Simulation summary

crystal, space group, case, method, remark, result
rock-salt MgO with 2 Be for Mg in 16 formula units, -, "one quasi-random cell, (001) film clamped to the lattice of TiN, space group P1, pseudocubic axes a ≤ b, single domain at 0 K and fixed strain", r2SCAN+rVV10 with PBEsol's Born charges and ε∞, "not checked against measurements; r2SCAN+rVV10 missed a lab check of how strain shifts anatase's soft mode; r2SCAN+rVV10 misses the rise in permittivity seen in real (Be,Mg)O films", "polarization induced by 1 MV/cm (normal to the film, in the softer sense) 0.68 μC/cm²; energy density stored at 1 MV/cm (normal to the film, in the softer sense) 0.34 J/cm³"
TaN, P-6m2, "WC-type, [0001] tension under a constant hydrostatic tensile stress of 2 GPa, other stress components relaxed, stress and strain relative to the hydrostatic state", r2SCAN, -, "transverse strain (along [2-1-10], at 15% tensile strain) -1.5 %"
fluorosilicate glass (SiOF) with 7% F (modelled as Si36F8O68), -, "reaction Si-F + HF → Si-F + HF of one molecule with one Si-F bond, at one 1.58 Å bond picked for a low transition state, with the attacked Si bonded to F at 1.58, O at 1.60, O at 1.61 and O at 1.61 Å, and the leaving F to Si at 1.58 Å, the 1st of 2 such, in the product", r2SCAN+rVV10, the glass is a bond-switching model, Bader charge of the attacked Si 3.28 e; Bader charge of the molecule's F -0.84 e
amorphous In-Zn mixed oxide with a molar In-to-Zn ratio of 5:1, -, "O atom (bonded to 3 In; 3.05 Å from the defect) at an O vacancy holding two H (charge +2; as one H on metal and a hydroxyl; the missing O was bonded to 3 In; nearest metals In at 2.1 Å, In at 2.1 Å, In at 2.3 Å, In at 3.4 Å and In at 3.6 Å)", HSE06 on r2SCAN geometries, such values missed their lab check; a learned potential made the glass; includes a lasting rearrangement of the glass, quadrupole coupling C_Q of ¹⁷O 5.44 MHz
gaseous TiI, -, name: titanium monoiodide, ωB97X-D3(BJ), -, Hirshfeld charge on the Ti atom 0.28 e; Hirshfeld charge on the I atom -0.28 e; Hirshfeld spin population on the Ti atom 2.94; Hirshfeld spin population on the I atom 0.07
amorphous Si3N4 with 4.3 NH2 and 4.3 NH per nm², -, "etch step (*N)3Si(NH2) + HF(g) + H2O(g) → (*N)3SiF + H2O(g) + NH3(g) (HF replacing NH2, with H2O as the proton's relay), at the Si that starts bonded to N at 1.72, N at 1.75, N at 1.77 and N at 1.77 Å, whose 1.72 Å bond breaks, 1.16 nm² cell", HSE06-D3(BJ)//r2SCAN+rVV10, "r2SCAN+rVV10 missed its lab check on barriers; a barrierless path may exist; a higher saddle may lie on the way; its edge-sharing tetrahedra may be unusually reactive; one patch of a glass that a learned potential made; one site of one small amorphous model; the saddle covers only a later part of the step; the surface is metastable, as it has a lower form", "activation barrier (from the adsorbed state) 1.07 eV; transition-state energy (relative to the separated reactants) -0.53 eV; overall barrier (largest rise from any state to a later one, desorption included) 1.07 eV"
ZnGaInO4, P2/m, "Au_Ga, cation-ordered cell, minimum-energy defect configuration for every charge state", r2SCAN, not checked against measurements, transition level above valence band (0/-1) 1.66 eV; pressure coefficient of the transition level's height above the valence band (0/-1) 9 meV/GPa; pressure coefficient of the transition level's depth below the conduction band (0/-1) 11 meV/GPa
Si, Fd-3m, "cleavage along a (111) plane doped with Pb at Si sites, Γ_Pb = 1.95 nm⁻² (1 per 4 primitive 2D cells), cell charge q = 0, cleaved between atomic planes spaced by 2.36 Å", r2SCAN, not checked against measurements, change in the rigid work of separation per Pb atom (from the pure crystal's) -0.66 eV; peak traction (in rigid separation) 20.8 GPa; relative change in the peak traction (from the pure crystal's) -6.7 %
Co(0001) (clean surface), -, "TiCl4 adsorbed, surface cell area 0.84 nm², p = 10 Pa", transition-state theory on rev-vdW-DF2//r2SCAN+rVV10, this method missed its lab check on desorption, "log10 of the equilibrium fractional coverage by the intact molecule, ignoring reactions (250 °C) 0.0"
[SiO(C3H4O3)(OH)2]²⁻(aq), -, "tetrahedral, singlet, ligand bound by 1 alcohol O; ligand, in any protonation state: L-lactate", ωB97M-V/SMD//B3LYP-D4 with no outer waters, -, intrinsic atomic orbital charge on Si 1.85 e; intrinsic atomic orbital charge on the L-lactate ligand -1.47 e; mean intrinsic atomic orbital charge per hydroxide ligand -0.57 e; intrinsic atomic orbital charge on the oxo ligand -1.24 e; intrinsic atomic orbital charge on the most positive H 0.407 e
bare m-ZrO2(-111) with adsorbed NbCl5, -, "intact molecule, surface coverage 0.75 nm^-2", r2SCAN+rVV10, -, deformation energy of the surface 1.75 eV; deformation energy of the adsorbate 1.72 eV; interaction energy of the deformed adsorbate and surface -6.83 eV; nonlocal dispersion term of the adsorption energy -0.67 eV; zero-point energy change on adsorption 0.02 eV; highest harmonic wavenumber of the adsorbate 396 cm-1
adsorbate-free W(100), -, "one impact of a neutral 15 eV He atom, target at 0 K, bombarded at normal incidence, line of incidence 1.18 Å from W in the surface plane and 1.37 Å from W 1.5 Å beneath it, depth zero at the highest host atom, negative on the vacuum side", r2SCAN molecular dynamics, "one trajectory, not a mean", gain in potential energy (at 264.1 fs) 9.68 eV